DFT results

## KAlSb4 (space group Pnma)
r2SCAN+rVV10 results
bulk modulus: 26 GPa

## tetragonal intermetallic TiV4W5 (space group P4/mmm)
r2SCAN results
plasma frequency: 6.46 eV
rms Fermi velocity: 4.80 ×10⁵ m/s
resistivity times mean free path: 6.24 ×10⁻¹⁶ Ω m²
lowest plasma frequency: 4.89 eV
highest plasma frequency: 7.12 eV
resistivity times mean free path along best axis: 5.14 ×10⁻¹⁶ Ω m²

## tetragonal intermetallic MgZn4Ga4 (space group I4/mmm)
r2SCAN results
mean interband ε2 from 800 to 2500 nm: 76

## monoclinic Ca4I5Sb (space group C2/m)
r2SCAN+rVV10 results
electron density of states mass: 0.74 m_e
effective density of conduction states at 300 K: 1.6e+19 per cm³
distance to the next conduction band: 0.56 eV
hole mass: 0.78 m_e
hole density of states mass: 1.7 m_e
effective density of valence states at 300 K: 5.6e+19 per cm³

## monoclinic hafnium copper silicide Hf3CuSi3 (space group C2/m)
r2SCAN results
elastic constant (C46): -0.2 GPa

## CaZnPI (space group R-3m)
HSE06 results
theoretical band gap: 1.95 eV

## tetragonal intermetallic SrMgZn2Ga (space group I4mm)
r2SCAN results
states at the Fermi level per eV per atom of its element (Sr 4d): 0.76
states at the Fermi level per eV per atom of its element (Zn 3d): 0.009
states at the Fermi level per eV per atom of its element (Ga 4s): 0.040
states at the Fermi level per eV per atom of its element (Ga 4p): 0.56

## monoclinic C12H23NO4 (space group Cc)
r2SCAN+rVV10 results
electrons per atom (filled shells, N 2p): 3.8
band centre from the valence band top (filled shells, N 2p): -6.49 eV